GGA-PBEsol gives Zr2MgPbO6 in No. 160 a conduction-band effective mass of 0.63 mₑ.
PBE+D3 predicts that luzonite-type Ga3AlAs4 has a conduction-band effective mass of 0.03 mₑ.
GFN1-xTB (tight binding) gives open-framework Si (Si24) in No. 63 (at 2 GPa) (remark: doubtful) a conduction-band effective mass of 0.40 mₑ. In the lab, Si (phase not stated) at ambient pressure shows an electron mass of 0.19 m_e (light electrons (smaller of two masses)).
rev-vdW-DF2 predicts that TiSi2O6 in C2 (remark: doubtful) has a conduction-band effective mass of 7.86 mₑ.
GGA-PBE predicts that WTiO5 in No. 51 has a conduction-band effective mass of 0.46 mₑ.
PBE+D2 predicts that w-AlN has a conduction-band effective mass of 0.30 mₑ.
GGA-PBE gives rhombohedral TiBaO3 in No. 160 (+1.6% biaxial strain in the (10-10) plane) a conduction-band effective mass of 1.09 mₑ. Measurements on unstrained TiBaO3 (P4mm) find an electron mass of 6.5 m_e.
vdW-DF predicts that MoWS4 in No. 187 (+2.4% biaxial strain in the (0001) plane) has a conduction-band effective mass of 0.67 mₑ.
GGA-PBE predicts that In4P3As in No. 38 has a conduction-band effective mass of 0.05 mₑ.
LDA gives Al2Ga2In3P7 in No. 160 (+2.4% biaxial strain in the (10-10) plane, other dimensions held) a conduction-band effective mass of 0.09 mₑ.
GGA-PBEsol gives Cd6S3Se2Te in No. 8 (-0.5% uniaxial strain along [001]) (remark: doubtful: the differences between the cells may be largely numerical noise or rounding) a conduction-band effective mass of 0.08 mₑ.
GGA-PBE predicts that Ge5SiN8 in No. 6 has a conduction-band effective mass of 0.27 mₑ.
GGA-PBEsol gives Na2TaNbO6 in R3 (remark: doubtful: the k-points may have missed a band edge, or a crossing of bands) a conduction-band effective mass of 2.54 mₑ.
GGA-PBEsol predicts that CdPbCs2Cl6 in No. 123 (+1% biaxial strain in the (001) plane, other dimensions held) has a conduction-band effective mass of 0.37 mₑ.
LDA+U predicts that Pb2HfTiO6 in P4mm (remark: doubtful) has a conduction-band effective mass of 0.82 mₑ.
WC gives Cs3Cl2Br in No. 71 a conduction-band effective mass of 0.38 mₑ.
r2SCAN+rVV10 gives SnCd2SiN4 in No. 7 a conduction-band effective mass of 0.15 mₑ.
TPSS predicts that Mg3Sn2O5 in I4/mmm has a conduction-band effective mass of 0.29 mₑ.
r2SCAN+D3(BJ) gives CaFCl in No. 129 (-1.5% biaxial strain in the (001) plane) a conduction-band effective mass of 0.64 mₑ.
LDA gives SrGeO3 in No. 155 (at 15 GPa) a conduction-band effective mass of 0.37 mₑ.
r2SCAN+rVV10 predicts that Ge4SSe2Te in Pm (remark: doubtful) has a conduction-band effective mass of 0.28 mₑ.
rSCAN gives Al3Ga3InAs7 in No. 8 (on the lattice of InGa3Al3P7) (remark: doubtful) a conduction-band effective mass of 0.32 mₑ.
AM05 gives Si5GeN8 in No. 9 (+6.75% shear strain between [001] and [010]) a conduction-band effective mass of 0.53 mₑ.
SCAN predicts that CrO in No. 131 (-0.8% biaxial strain in the (001) plane) has a conduction-band effective mass of 0.84 mₑ.
optB88-vdW gives Pb2Ge2Se2TeS in No. 6 a conduction-band effective mass of 0.37 mₑ.
LAK predicts that Pb2OS in No. 115 has a conduction-band effective mass of 0.17 mₑ.
GLLB-SC gives Hf2ZnMgO6 in No. 146 (-0.8% biaxial strain in the (0001) plane) a conduction-band effective mass of 0.49 mₑ.
GGA-PBE gives ZnCdSSe in No. 156 a conduction-band effective mass of 0.10 mₑ.
r2SCAN+D3(BJ) predicts that SnZnO3 in No. 160 has a conduction-band effective mass of 0.14 mₑ.
rev-vdW-DF2 predicts that WMoSTe3 in P3m1 (remark: doubtful) has a conduction-band effective mass of 0.59 mₑ.
GGA-PBEsol predicts that BiKO2 in No. 166 has a conduction-band effective mass of 0.34 mₑ.
r²SCAN predicts that Y2GeSiO7 in No. 8 (+1% biaxial strain in the (010) plane) has a conduction-band effective mass of 0.48 mₑ.